Calculated properties

We ran DD-PBE0 on HSE06 geometries on Al on Si's site next to C on Si's site in 4H-SiC in P63mc (4H polytype, charge 0, spin 1/2, on the quasi-cubic site of Si and the quasi-cubic site of Si, about C1 symmetry, nucleus: C with 4 Si at 1.88 to 1.90 Å, 2.99 Å from the atom with the most spin) and found that its ¹³C Fermi contact term a is 7.79 MHz, its anisotropic ¹³C HFC A_aniso (A∥ = A_iso + 2A_aniso) is 8.82 MHz and its N↑ − N↓ in the atom's Voronoi cell is 0.078 electrons.
When Mg on C's site next to S on C's site in C in Fd-3m (charge +1, spin 1/2, about C3v symmetry, nucleus: C with 4 C at 1.47 to 1.57 Å, 1.47 Å from the atom with the most spin, mean of 6 alike) is calculated with PBEsol on HSE06 geometries, the ¹³C Fermi contact term a is -5.08 MHz, the anisotropic ¹³C HFC A_aniso (A∥ = A_iso + 2A_aniso) is 0.58 MHz and the N↑ − N↓ in the atom's Voronoi cell is 0.002 electrons.